Simulation summary

## C6H8MnO4S2 (P21212)
r2SCAN+rVV10 and HSE06 results
remark: signs depend on the cell's orientation
piezoelectric stress coefficient (e14): -0.08 C/m²
piezoelectric stress coefficient (e25): 0.05 C/m²
piezoelectric stress coefficient (e36): 0.08 C/m²

## In4GeSb2Te (I-42m)
HSE06 with spin–orbit coupling results
undoped Seebeck coefficient (300 K): -317 μV/K
undoped Seebeck coefficient (600 K): -165 μV/K
undoped Seebeck coefficient (900 K): -121 μV/K